Calculated properties

Within SevenNet-l3i5 (machine-learned potential), InAl2P2As (I-4m2) is found to have an atomic volume of 23.6 Å3/atom.